Formula, System, Functional, Remark, ⁷¹Ga QCC (C_Q) [MHz]
InGaZnO4 in a low-density amorphous state at 4.75 g/cm³, "Ga atom (bonded to 5 O; 3.98 Å from the defect) at interstitial H (charge +1; as a hydroxyl; nearest metals Zn at 2.5 Å, In at 2.6 Å, Zn at 2.6 Å, In at 2.8 Å and In at 3.0 Å)", HSE06 on r2SCAN geometries, such values missed their lab check; a learned potential made the glass, 10.1